Calculations on trigonal TiS2 (space group P-3m1) with DFT-PBE (remark: doubtful: it includes the strain energy of another functional's geometry) yield a ΔE (vs. Fd-3m phase) of -7.25 meV/atom.
With MACE-MPA-0 (machine-learned potential), we obtain for β-Si3N4 (space group P63/m) a ΔE (vs. Fd-3m phase) of -151.9 meV/atom.
With WC, we obtain for SnO2 (space group P3221) (remark: doubtful: it includes the strain energy of another functional's geometry) a ΔE (vs. Fd-3m phase) of -120.4 meV/atom.
Calculations on 2H-SnS2 (space group P-3m1) with DFT (LDA) (remark: doubtful: it includes the strain energy of another functional's geometry) yield a ΔE (vs. Fd-3m phase) of -6.50 meV/atom.
With SCAN, we obtain for cubic MoO2 (space group Fm-3m) (remark: doubtful: it includes the strain energy of another functional's geometry) a ΔE (vs. Fd-3m phase) of -354.7 meV/atom.
With DFT-PBEsol, we obtain for β-Ge3N4 (space group P63/m) (remark: doubtful) a ΔE (vs. Fd-3m phase) of -58.25 meV/atom.
Calculations on MgAg2 (space group P63/mmc) with DFT-r2SCAN (remark: doubtful: it includes the strain energy of another functional's geometry) yield a ΔE (vs. Fd-3m phase) of -4.41 meV/atom.
With PET-OMat-S (machine-learned potential), we obtain for cubic MnO2 (space group Fm-3m) a ΔE (vs. Fd-3m phase) of 283.5 meV/atom.
With DFT (LDA), we obtain for monoclinic CuCr2S4 (space group C2/m) (remark: not the ground state; doubtful: it includes the strain energy of another functional's geometry) a ΔE (vs. Fd-3m phase) of 10.10 meV/atom.